Computed values

Formula & System & Method & Remark & ¹⁷O quadrupole coupling constant (C_Q) [MHz] \\
\hline
amorphous InGaZnO4 cooled from the melt at 3 K/ps & O atom (bonded to 3 In and 1 Zn at 2.11 to 2.49 Å), undefected host, quenched structure no. 5 & r²SCAN with semicore states & such values missed their lab check; a learned potential made the glass & 4.97 \\